Computed values

With r²SCAN, we obtain for Cr diffusing by the vacancy mechanism in TaSi2 (P6222, no. 180) (on Ta's site, paired with a vacancy of Ta) a Bader charge of Cr in the lowest-energy configuration of 0.52 e, a μ(Cr) in the lowest-energy state of 0 μB, a relaxation volume in the lowest-energy state of -12.2 Å^3, a shortest Cr-Si distance in the lowest-energy state of 2.50 angstrom and a shortest Cr-Ta distance in the lowest-energy state of 3.21 angstrom.